Task: estimate the DFT (r2SCAN) result for a N-for-O substitution next to a N-for-O substitution in θ-Al2O3 (charge +2, at a 3-fold site of O, Ci symmetry, local vibrational mode: the only one, mainly a stretch of N-N) (remark: its lab check passed, but had no case like this).
Answer: ν_harm 1502 1/cm and harmonic wavenumber ν̃ with both of the defect's nitrogen-14 atoms replaced by nitrogen-15 1452 1/cm